{"compound": "Ni2P2O7", "space_group": "C2/m", "method": "r²SCAN+U", "avg. Bader vol. (Ni) [Å³]": 9.5, "avg. Bader vol. (P) [Å³]": 2.6, "avg. Bader vol. (O) [Å³]": 13.1}
{"compound": "Ge2SeS", "space_group": "#26", "method": "r²SCAN+rVV10", "avg. Bader vol. (Ge) [Å³]": 19.1, "avg. Bader vol. (Se) [Å³]": 26.6, "avg. Bader vol. (S) [Å³]": 24.7}
{"compound": "MoSi", "space_group": "#62", "method": "r²SCAN", "avg. Bader vol. (Mo) [Å³]": 14.9, "avg. Bader vol. (Si) [Å³]": 13.0}
{"compound": "Zn2Hf", "space_group": "#189", "method": "r²SCAN", "avg. Bader vol. (Hf) [Å³]": 15.6, "avg. Bader vol. (Zn) [Å³]": 16.7}
{"compound": "SnZnCu2Se3S", "space_group": "#1", "method": "r²SCAN", "avg. Bader vol. (Cu) [Å³]": 15.0, "avg. Bader vol. (Zn) [Å³]": 14.4, "avg. Bader vol. (Sn) [Å³]": 21.0, "avg. Bader vol. (Se) [Å³]": 29.1, "avg. Bader vol. (S) [Å³]": 25.3}
{"compound": "TaZr2Ge2", "space_group": "#127", "method": "r²SCAN", "avg. Bader vol. (Zr) [Å³]": 14.8, "avg. Bader vol. (Ta) [Å³]": 20.8, "avg. Bader vol. (Ge) [Å³]": 20.8}
{"compound": "Zr2Zn2InGa", "space_group": "P-6m2", "method": "r²SCAN", "avg. Bader vol. (Zr) [Å³]": 16.4, "avg. Bader vol. (Zn) [Å³]": 17.1, "avg. Bader vol. (In) [Å³]": 22.7, "avg. Bader vol. (Ga) [Å³]": 20.1}
{"compound": "PdRb2Br2Cl2", "space_group": "#65", "method": "r²SCAN+rVV10", "avg. Bader vol. (Rb) [Å³]": 27.2, "avg. Bader vol. (Pd) [Å³]": 23.2, "avg. Bader vol. (Br) [Å³]": 38.2, "avg. Bader vol. (Cl) [Å³]": 31.3}
{"compound": "rock-salt RbCl", "method": "r²SCAN+rVV10", "avg. Bader vol. (Rb) [Å³]": 28.9, "avg. Bader vol. (Cl) [Å³]": 39.9}
{"compound": "Mn3Cd5Cl16", "space_group": "#8", "method": "r²SCAN+U+rVV10", "avg. Bader vol. (Cd) [Å³]": 15.7, "avg. Bader vol. (Mn) [Å³]": 11.3, "avg. Bader vol. (Cl) [Å³]": 29.1}
{"compound": "ZnPd4", "space_group": "#166", "method": "r²SCAN", "avg. Bader vol. (Pd) [Å³]": 15.5, "avg. Bader vol. (Zn) [Å³]": 11.2}
{"compound": "InRh6Zr5", "space_group": "#71", "method": "r²SCAN", "avg. Bader vol. (Zr) [Å³]": 13.2, "avg. Bader vol. (Rh) [Å³]": 21.0, "avg. Bader vol. (In) [Å³]": 17.9}
{"compound": "NbHf5", "space_group": "#189", "method": "r²SCAN", "avg. Bader vol. (Hf) [Å³]": 20.8, "avg. Bader vol. (Nb) [Å³]": 26.0}
{"compound": "IrMoNbZr", "space_group": "#216", "method": "r²SCAN", "avg. Bader vol. (Zr) [Å³]": 12.5, "avg. Bader vol. (Nb) [Å³]": 14.1, "avg. Bader vol. (Mo) [Å³]": 18.4, "avg. Bader vol. (Ir) [Å³]": 23.2}
{"compound": "PaRbCl14", "space_group": "#1", "method": "r²SCAN+rVV10", "avg. Bader vol. (Rb) [Å³]": 28.9, "avg. Bader vol. (Pa) [Å³]": 17.5, "avg. Bader vol. (Cl) [Å³]": 29.6}
{"compound": "Co2LaGeP", "space_group": "#107", "method": "r²SCAN", "avg. Bader vol. (La) [Å³]": 20.4, "avg. Bader vol. (Co) [Å³]": 12.7, "avg. Bader vol. (Ge) [Å³]": 18.1, "avg. Bader vol. (P) [Å³]": 17.9}
{"compound": "AgAcS2", "space_group": "#14", "method": "r²SCAN", "avg. Bader vol. (Ag) [Å³]": 20.6, "avg. Bader vol. (Ac) [Å³]": 24.0, "avg. Bader vol. (S) [Å³]": 26.7}
{"compound": "InB3O6", "space_group": "#72", "method": "r²SCAN", "avg. Bader vol. (In) [Å³]": 11.6, "avg. Bader vol. (B) [Å³]": 1.3, "avg. Bader vol. (O) [Å³]": 12.8}
{"compound": "ScPdF6", "space_group": "#2", "method": "r²SCAN", "avg. Bader vol. (Pd) [Å³]": 12.1, "avg. Bader vol. (Sc) [Å³]": 8.2, "avg. Bader vol. (F) [Å³]": 14.6}
{"compound": "AgRb4F5", "space_group": "#79", "method": "r²SCAN", "avg. Bader vol. (Rb) [Å³]": 25.4, "avg. Bader vol. (Ag) [Å³]": 22.2, "avg. Bader vol. (F) [Å³]": 16.7}
{"compound": "Al3Ag2Sr2", "space_group": "#12", "method": "r²SCAN", "avg. Bader vol. (Sr) [Å³]": 21.4, "avg. Bader vol. (Ag) [Å³]": 30.5, "avg. Bader vol. (Al) [Å³]": 21.5}
{"compound": "ZnCu2Y", "space_group": "#62", "method": "r²SCAN", "avg. Bader vol. (Y) [Å³]": 15.4, "avg. Bader vol. (Cu) [Å³]": 16.7, "avg. Bader vol. (Zn) [Å³]": 17.6}
{"compound": "InSc3N2", "space_group": "#194", "method": "r²SCAN", "avg. Bader vol. (Sc) [Å³]": 10.2, "avg. Bader vol. (In) [Å³]": 30.9, "avg. Bader vol. (N) [Å³]": 14.7}
{"compound": "Sc6GaAl", "space_group": "P4/mmm", "method": "r²SCAN", "avg. Bader vol. (Sc) [Å³]": 15.8, "avg. Bader vol. (Ga) [Å³]": 35.0, "avg. Bader vol. (Al) [Å³]": 36.5}
{"compound": "InRhNiHf", "space_group": "#216", "method": "r²SCAN", "avg. Bader vol. (Hf) [Å³]": 13.2, "avg. Bader vol. (Ni) [Å³]": 14.8, "avg. Bader vol. (Rh) [Å³]": 19.8, "avg. Bader vol. (In) [Å³]": 16.4}
{"compound": "C9H14F5PSe", "space_group": "P-1", "method": "r²SCAN+rVV10", "avg. Bader vol. (C) [Å³]": 8.7, "avg. Bader vol. (H) [Å³]": 6.7, "avg. Bader vol. (P) [Å³]": 9.2, "avg. Bader vol. (Se) [Å³]": 38.6, "avg. Bader vol. (F) [Å³]": 14.7}
{"compound": "RhCuNa2Cl6", "space_group": "#146", "method": "r²SCAN", "avg. Bader vol. (Na) [Å³]": 9.6, "avg. Bader vol. (Cu) [Å³]": 11.6, "avg. Bader vol. (Rh) [Å³]": 13.9, "avg. Bader vol. (Cl) [Å³]": 27.2}
{"compound": "In2La", "space_group": "#74", "method": "r²SCAN", "avg. Bader vol. (La) [Å³]": 26.3, "avg. Bader vol. (In) [Å³]": 29.5}
{"compound": "Cu3RhF8", "space_group": "P1", "method": "r²SCAN+U", "avg. Bader vol. (Cu) [Å³]": 10.9, "avg. Bader vol. (Rh) [Å³]": 11.9, "avg. Bader vol. (F) [Å³]": 14.1}
{"compound": "La5KTe8", "space_group": "#82", "method": "r²SCAN+rVV10", "avg. Bader vol. (K) [Å³]": 19.2, "avg. Bader vol. (La) [Å³]": 23.3, "avg. Bader vol. (Te) [Å³]": 40.6}
{"compound": "Li2GdYF8", "space_group": "I-4", "method": "r²SCAN", "avg. Bader vol. (Li) [Å³]": 3.1, "avg. Bader vol. (Gd) [Å³]": 13.5, "avg. Bader vol. (Y) [Å³]": 11.6, "avg. Bader vol. (F) [Å³]": 14.3}
{"compound": "La2NiGa12", "space_group": "P4/nbm", "method": "r²SCAN", "avg. Bader vol. (La) [Å³]": 22.6, "avg. Bader vol. (Ni) [Å³]": 14.7, "avg. Bader vol. (Ga) [Å³]": 18.7}